Simulation summary

r²SCAN+rVV10 run on clean amorphous InGaZnO₄ surface, Cl atom (bonded to 2 Zn of the surface) of reacted Cl2 (split into Cl (on Zn) and Cl (on O and Zn)), surface coverage 0.86 nm⁻² (remark: one small patch, and a learned potential made the glass; other products may be lower) finished: shortest bond length Cl-Zn (to the surface) = 2.27 Å, longest bond length Cl-Zn (to the surface) = 2.28 Å, height above the adsorbate-free surface's top heavy atom = 0.5 Å